DFT results

Crystal	System	Functional	Remark	Mean ICOHP of the intact back bonds to Ge, Si before the modification (surface Si bonded to 1 I of the added atoms) [eV]	Mean ICOHP of the intact back bonds to Ge, Si after the modification (surface Si bonded to 1 I of the added atoms) [eV]
Si$_{0.5}$Ge$_{0.5}$(100)-(2×1), with one H on each dimer atom, after replacing 6.5 H per nm² by I	1.23 nm² cell	r²SCAN+rVV10	from a provisional projection; one random arrangement of the alloy	-5.32	-5.30